Simulation summary

Compound & Functional & Work of interfacial separation [J/m2] & d$_{min}$ (film–substrate) [Å] & Interfacial contact potential [eV] \\
\hline
cubic TiN(100) covered by tetragonal Nb$_{3}$B$_{2}$(100) & r²SCAN+rVV10 & 2.54 & 2.19 & 0.696 \\
orthorhombic TiGe$_{2}$(010) covered by fcc Ag(111) & r²SCAN+rVV10 & 1.97 & 2.55 & -0.186 \\